According to B2GP-PLYP-D3(BJ)//ωB97X-D3(BJ), the gas-phase ion-pair formation e⁻ + SnMeCl3 → SnCl3⁻ + CH3⁺ + e⁻ (remark: not checked against measurements) has a thermodynamic threshold energy at 0 K of 8.50 eV. At the PW6B95-D3(BJ)//ωB97X-D3(BJ) level, the vapor-phase ligand metathesis of NiCl2 with AlH3 giving NiHCl and AlH2Cl (remark: not checked against measurements) shows a reaction enthalpy ΔHr (298 K) of -14.8 kJ mol⁻¹. According to rev-vdW-DF2//r2SCAN+rVV10, the etch step F2(g) → F (on a further H) + F (on a further N), with the surface's N-H parted, which frees HF (the first reaction of F2 near the Si-N back bond of (*N)SiF3; once the site has reacted with 2 HF) on amorphous Si3N4 with F and NH surface densities of 4.3 and 4.3 nm⁻², respectively (at a site with one Si that starts bonded to F at 1.57, F at 1.58, F at 1.58 and N at 1.67 Å, 1.16 nm² cell) (remark: not checked against measurements; its edge-sharing tetrahedra may be unusually reactive; one patch of a glass that a learned potential made; one site of one small amorphous model; the surface is metastable, as it has a lower form) has a product energy relative to the separated reactants of -1.48 eV. At the r²SCAN level, an O atom (bonded to 3 Ga; 3.88 Å from the defect) at interstitial H (charge -1; as H on metal; nearest metals Ga at 1.7 Å, Ga at 2.0 Å, Ga at 2.5 Å, Zn at 2.9 Å and Ga at 3.1 Å) in amorphous Ga-Zn oxide (Ga:Zn = 5:1) (remark: such values missed their lab check; a learned potential made the glass; usually not the lowest form at this charge) shows a ¹⁷O NMR quadrupolar coupling parameter C_Q of 5.60 MHz and an EFG tensor asymmetry of 0.13. According to ωB97M-V//ωB97X-D3(BJ), gaseous HfMe(OMe)⁻ (anion of: methoxo(methyl)hafnium) has a ground state multiplicity M of 2. According to transition-state theory on HSE06-D3(BJ)//r2SCAN+rVV10, the reaction [C4H10N]* + MoO2Cl2 → Cl* + [C4H10N]MoO2Cl at a full inhibitor layer of butylamine (bound by BuNH2 + OH* → C4H10N* + H2O; 3.6 per nm²) on amorphous Al2O3 with 7.2 OH/nm² (1.11 nm² surface unit cell, gas-phase pressure of 10 Pa) (remark: not checked against measurements; from a constrained structure, not a true saddle; one patch of a glass that a learned potential made; the slab has a lower form; with estimated vibrations) has a base-10 logarithm of the unimolecular rate constant from the adsorbed state in s⁻¹ at 400 °C of 1.2. At the transition-state theory on r2SCAN+rVV10 level, the reaction Si-O + HCl → Si-Cl + H-O of one molecule with one Si-O bond in SiO2 in the amorphous state (at a typical Si–O–Si linkage of 142°, breaking bond 1.62 Å, target Si bonded to 4 O, leaving O to 2 Si) (remark: not checked against measurements; a learned potential made the glass; no tunnelling or back reaction) shows a log10 of the frequency factor in s⁻¹ at 25 °C, zero-point term included of 11.4, a common logarithm of the rate constant in s⁻¹ at T = 400 °C, given a molecule neighboring the bond of -3.5, a base-10 logarithm of the per-bond reaction rate in s⁻¹ under equilibrium with the gas phase (p = 1 bar, T = 400 °C) of -7.8, a log10 of the frequency factor in s⁻¹ at 400 °C, zero-point term included of 11.6, a common logarithm of the rate constant in s⁻¹ at T = 900 °C, given a molecule neighboring the bond of 2.9 and a base-10 logarithm of the per-bond reaction rate in s⁻¹ under equilibrium with the gas phase (p = 1 bar, T = 900 °C) of -2.2. At the ωB97M-V/SMD//B3LYP-D4 with 12 explicit outer waters plus a DLPNO-CCSD(T) correction found without them level, the displacement of 2 H2O from [Hg(NH3)3(H2O)2]²⁺(aq) by NH3(aq) to form [Hg(NH3)4]²⁺(aq) (remark: the same calculation in ωB97M-V/SMD missed its lab check; the method's mean absolute error on like measurements is 2.3 log units) shows a log10 of the association constant at 25 °C of 2.6. According to HSE06 on r2SCAN geometries, an O atom (bonded to 2 In and 2 Zn; 3.10 Å from the defect) at interstitial H (charge -1; as H on metal; nearest metals In at 1.7 Å, In at 2.1 Å, Zn at 2.9 Å, Ga at 3.0 Å and In at 3.1 Å) in non-crystalline In–Ga–Zn oxide with [In]:[Ga]:[Zn] = 4:2:3 (remark: such values missed their lab check; a learned potential made the glass; usually not the lowest form at this charge) has a ¹⁷O NMR quadrupolar coupling parameter C_Q of 2.39 MHz. According to scalar-relativistic r2SCAN, an isolated Sn⁰–W⁰ atom pair (energetically most favorable electronic state identified) has a highest occupied molecular orbital (HOMO) energy at r = 0.9 Å of -5.04 eV, a highest occupied molecular orbital (HOMO) energy at r = 1 Å of -4.95 eV, a highest occupied molecular orbital (HOMO) energy at r = 1.1 Å of -4.94 eV, a highest occupied molecular orbital (HOMO) energy at r = 1.2 Å of -5.26 eV, a highest occupied molecular orbital (HOMO) energy at r = 1.3 Å of -4.74 eV and a highest occupied molecular orbital (HOMO) energy at r = 1.4 Å of -3.94 eV. At the r²SCAN level, an O atom (of a hydroxyl; neighbours Ga at 1.87 Å (which has 4 O), Zn at 2.01 Å (4 O); H at 0.969 Å; 0.97 Å from the defect) at interstitial H (charge -1; as a hydroxyl; nearest metals Ga at 2.4 Å, Zn at 2.5 Å, Zn at 2.9 Å, Zn at 2.9 Å and Ga at 3.1 Å) in a-InGaZnO4 (cooling rate 3 K/ps) (remark: not checked against measurements; a learned potential made the glass; metals trap two of the electrons, and in HSE06 such forms are almost never as stable as charge +1; without the cell's charged background, about 0.2 eV higher per unit of positive charge; with the core hole its sign may differ) shows an initial-state O 1s core-level binding energy shift relative to the O average in the defect-free film of 0.94 eV and an initial-state O 1s core-level binding energy shift relative to the same atom in the defect-free structure of 0.93 eV. According to r2SCAN with spin–orbit coupling, Zr5Sn3B (space group #193) (r2SCAN-optimized geometry) has a Fermi velocity averaged over the Fermi surface of 3.48 ×10⁵ m/s. At the HSE level, a Si substitutional on N (Si_N) in wurtzite GaN (remark: the host's gap may be too narrow; not checked against measurements) shows an E(+3/+1) - E_VBM of 0.84 eV, an E_CBM - E(+3/+1) of 2.37 eV, an E(+1/0) - E_VBM of 1.21 eV, an E_CBM - E(+1/0) of 2.01 eV, an E(0/-1) - E_VBM of 1.73 eV and an E_CBM - E(0/-1) of 1.48 eV. Experimentally, GaN (P63mc) has a defect level below the conduction band of 20 meV (for Si, shallow donor, activation energy), a defect level below the conduction band of 30.19 meV, or 0.03019 eV (for Si, donor) and a defect level above the valence band of 224 meV, or 0.224 eV (for Si, acceptor on N site, low concentration). Experimentally, GaN (wurtzite, P63mc) has a defect level above the valence band of 0.19 eV (for Si, deep acceptor, N site). At the B2GP-PLYP-D3(BJ)//ωB97X-D3(BJ) level, gaseous Mo(MeCp)(NO) (name: (methylcyclopentadienyl)(nitrosyl)molybdenum) (remark: not checked against measurements; a ground state's spin is unsure; spin-contaminated) shows a vertical ionisation energy (VIE) of 6.43 eV, an adiabatic IP of 6.23 eV, an EA_v of 1.08 eV and an EA_adiab of 1.38 eV. According to optB88-vdW//rev-vdW-DF2, the reaction HCHO(g) → 1/2 CO2(g) + 1/2 CH4(g) (remark: not checked against measurements) has a ΔE_elec of reaction of -1.33 eV, a thermodynamic driving force as ΔG of reaction at 200 °C, each gas at 1 bar of -1.19 eV, a thermodynamic driving force as ΔG of reaction at 300 °C, each gas at 1 bar of -1.17 eV and a thermodynamic driving force as ΔG of reaction at 400 °C, each gas at 1 bar of -1.15 eV. At the r2SCAN+rVV10 level, a free-standing (100) film of 6 cation layers cut from polar orthorhombic (Pca21) ZrO2 (polar axis c, with 2 × (O replaced by NH) on each face per 26 Å² cell) (remark: not checked against measurements; sensitive to the arrangement of H) shows an abs(E_vac(top face) − E_vac(bottom face)) of 0.00 eV and a change in ionization potential relative to the bare film (from the bulk VBM, averaged over both surfaces) of -1.85 eV. At the ωB97X-D3(BJ) level, gaseous Hf(OH)3⁻ (singlet, anion of: trihydroxohafnium) shows a Hirshfeld charge of the hafnium atom of 0.06 e and a net charge of each hydroxo group from Hirshfeld population analysis of -0.35 e. At the r2SCAN with spin–orbit coupling + Boltzmann transport with a constant relaxation time level, K2Cu5Te5 (space group Cmcm) (r2SCAN structure, axes a < b < c) (remark: the same calculation in r2SCAN missed its lab check on Hall coefficients for a constant mean free path; without dispersion, so weakly bound layers or chains may lie too far apart; a component's sign depends on the scattering that is assumed; may not be converged; so anisotropic that a polycrystal's value can lie far from the mean; numerically unsure, as it hardly conducts in one direction) shows a normal Hall coefficient at 295 K (low field along a, negative for n-type conduction) of -116 ×10⁻¹⁰ m³/C, an ordinary Hall coefficient R0 at 295 K in a weak field parallel to b (negative for electron-like carriers) of 26.6 ×10⁻¹⁰ m³/C, an ordinary Hall resistivity per unit field ρH/B at 295 K for weak B along c (negative for electron-like conduction) of 3.71 ×10⁻¹⁰ m³/C and an orientationally averaged weak-field ordinary Hall coefficient at 295 K of -28.6 ×10⁻¹⁰ m³/C. According to RPBE//r2SCAN+rVV10, the etch step *Pt + *O → PtO(g) (the Pt is an adatom, and takes O from the terrace) on Pt(111) with 0.9 O/nm² on the terrace (surface area of 1.07 nm² per cell) (remark: not checked against measurements; its electronic state is in doubt; the product is barely a minimum) has a ΔE to the adsorbed final state, prior to desorption of 0.43 eV. At the transition-state theory on rev-vdW-DF2//r2SCAN+rVV10 (no better than guessing on published processes) level, the initial uptake of RuO4 after the inhibitor trimethoxy(phenyl)silane (100 Pa; a full layer wherever it stays) on bare TiN(100) compared with a-Si3N4 terminated by 4.3 NH2 and 4.3 NH groups per nm² (precursor gas at 10 Pa) (remark: this method missed its lab check on sticking probabilities; first steps on ideal surfaces, not a film's selectivity; one patch of a glass that a learned potential made; the slab has a lower form; this approach missed its lab check on selectivity; uptake on TiN(100) may be too high) shows a log₁₀ of the uptake selectivity ratio, TiN(100) over Si3N4, at 150 °C of 9.5 and a log₁₀ of the uptake selectivity ratio, TiN(100) over Si3N4, at 250 °C of 9.0. According to rev-vdW-DF2, adsorbed CHCN on Ni–Si-terminated NiSi(010) (lattice constants ordered b < a < c) has a q_ads (Bader) of -1.33 e, a Δφ on adsorption at 1.16 nm² per adsorbate of -0.22 eV and a highest harmonic wavenumber of the adsorbate of 3111 1/cm. According to r2SCAN+rVV10, wurtzite-structure AlN containing 8.33 at.% calcium and 8.33 at.% zirconium relative to total cations ((0001) thin film under +3% biaxial strain, one quasirandom Al40Ca4Zr4N48 supercell) has a mass density ρ of 3.392 g cm⁻³, an ω_eff,⊥ of the polar phonons (⊥ c) of 569 1/cm and an effective polar phonon frequency along the c axis of 498 1/cm. At the RPBE//rev-vdW-DF2 level, the surface dissociation step CH3CCHC(CH3)O* + * → CH3CCHCCH3* + O* on Al/Sc-terminated Al3Sc(111) shows an Ea from the adsorbed reactant of 0.68 eV. According to TASK on r2SCAN geometries, InGaZnO4 (R3m) with Sb on 25% of the Ga sites (3.1×10²¹ cm⁻³) (crystal with Ga and Zn in separate layers, periodic array of neutral dopants, at the undoped r2SCAN lattice, no spin-orbit coupling) (remark: not checked against measurements) has a mean energy of the Sb p level in the conduction band (above the valence band edge) of 5.22 eV, a bottom of the Sb p level in the conduction band (above the valence band edge) of 4.49 eV, a top of the Sb p level in the conduction band (above the valence band edge) of 5.79 eV, a filling of the Sb p level in the conduction band of 0.0 % and a share on Sb of the Sb p level in the conduction band of 40 %. At the PBE0-D3(BJ)//ωB97X-D3(BJ) level, the gas-phase dissociation AlHI → AlH + I (remark: not checked against measurements) shows a D_0 of 2.39 eV. According to PBEsol ΔSCF on r2SCAN+rVV10 geometries, a C atom (in C4H9S; bonded to 2 H and 2 C; the higher in binding energy of 2 such) of reacted BuSH (split into C4H9S (on Mo) and H (on Mo)) on uncovered (110) face of molybdenum (surface concentration Γ = 0.89 nm⁻²) (remark: its lab check passed, but had no case like this; other products may be lower) has a BE(C 1s) relative to the Fermi edge with single-line experimental calibration of 285.00 eV. According to ωB97X-D3(BJ), gaseous TiI3 (name: titanium triiodide) has a zero-point energy of 0.065 eV. According to r²SCAN, a Ga atom (neighbours O at 1.84, 1.88, 1.88 and 1.90 Å; nearest metal Ga at 3.07 Å; 4.72 Å from the defect) at an O vacancy (charge +1; the missing O was bonded to 3 Ga; nearest metals Ga at 1.8 Å, Ga at 2.5 Å, Ga at 2.7 Å, In at 3.0 Å and Ga at 3.3 Å) in amorphous In-Ga oxide (In:Ga = 1:1) (remark: not checked against measurements; a learned potential made the glass; it may ionize in a larger cell; this method's Ga and In couplings were 30 to 70% too small in two measured radicals; the isotropic part lacks core polarization; this form is never the stable one in HSE06) has an isotropic component of the ⁶⁹Ga hyperfine coupling tensor of 158 MHz, a gallium-69 principal hyperfine value of least magnitude of 155 MHz, a principal value of A(⁶⁹Ga) with the second-largest magnitude of 155 MHz and a gallium-69 principal hyperfine parameter A of largest magnitude of 165 MHz. According to r²SCAN, polar o-HfO2 co-doped on the cation sublattice with Y (3.12%) and Nb (3.12%) (relaxed lattice parameters and positions (zero stress), one Hf30YNbO64 SQS, no configurational averaging) (remark: not checked against measurements) has a mean high-frequency relative permittivity of 4.75. At the scalar-relativistic Hartree-Fock level, an isolated Br⁰–Rb⁰ atom pair (collision: head-on, energy: CM frame, electronic state: lowest found) (remark: not checked against measurements) shows a distance of closest approach at 1000 eV of 0.623 Å and a distance of closest approach at 3000 eV of 0.4389 Å. At the rev-vdW-DF2//r2SCAN+rVV10 level, AlMe2Cl adsorbed on fluorinated hexagonal La2O3(0001), with 15.0 F per nm² (molecularly adsorbed at 0.83 per nm²) (remark: not checked against measurements; one of several forms of this termination; counts from the monomer, though the vapour can be largely dimers; the surface is metastable, as it has a lower form) shows an Ead (negative values indicate attraction to the surface) of -1.46 eV. According to HISS, H_i point defect near the interface of a-Al2O3 on a-InGa3Zn2O8 (5.5 Å from interface 2 in a-InGa3Zn2O8, bonded to 1 O for q = +1 and to 2 Ga for q = -1) (remark: one site in one model; one charge is only metastable; the same calculation in HSE06 missed its lab check) has an E(+1/0) − EV, with EV of amorphous InGa3Zn2O8 of 6.33 eV.